DFT results

According to r2SCAN meta-GGA, pyrochlore neodymium ruthenate has a volume of 13 Å³/atom.
At the r2SCAN meta-GGA level, α-trisilicon tetranitride (T = 600 K) shows a cubic forces at classical thermal displacements percent of harmonic of 15, a four phonon percent of heat carrying phonons scattering of 4 and a tunnelling percent of conductivity of 2.